At the DFT-LDA level, In$_4$PAsSb$_2$ in I$\bar{4}$ ((001)-plane biaxial strain: -0.75%) shows an out-of-plane strain normal to (001) of 0.880 %.